{"formula": "Ti2FeAl3", "sg": "P63/mmc", "case": "(10-10) surface, 8.7 Å film", "xc": "DFT-HSE06", "calculated energy gap [eV]": 0.00}
{"formula": "KAsS3", "sg": "P1", "case": "Cl substituting for S (2-fold site), 1 in 18", "xc": "DFT-PBEsol", "net magnetic moment of the simulation cell (spin only) [μ_B]": 1, "highest spin moment of any atom [μ_B]": 0.309}
{"formula": "Ta2VO6", "sg": "Cm", "xc": "BEEF-vdW", "remark": "doubtful: it includes the strain energy of another functional's geometry", "ΔEf [eV/atom]": -2.67}
{"formula": "HfZrMoZn", "sg": "F-43m", "case": "neutral Mo vacancy, 32-atom cell", "xc": "DFT-HSE06", "electronic density of states near the Fermi level (within about 0.4 eV) [states/eV per atom]": 0.647}